Computed values

r²SCAN predicts that Mg2Pt3O8 (space group R-3m) has a G-modulus of 43 GPa and a tensile modulus of 119 GPa.

r²SCAN gives HgLu3N (space group No. 221) a G-modulus of 86 GPa and a tensile modulus of 204 GPa.